DFT-HSE06 predicts that the Mn_Ga–Si_Ga complex in wurtzite gallium mononitride (charge +1, spin 2, about Cs symmetry, nucleus: Ga with 4 N at 1.94 to 1.96 Å, 3.16 Å from the atom with the most spin, mean of 2 alike) has a ⁶⁹Ga quadrupolar coupling constant CQ of 3.16 MHz, a η of 0.83, a net spin within the atom's Voronoi cell of 0.009 electrons, an integrated s spin density inside the atomic PAW sphere of 0.003 electrons, an atomic p spin population ρp (PAW sphere) of 0.004 electrons and a d-orbital spin population in the atom's PAW sphere of 0.002 electrons.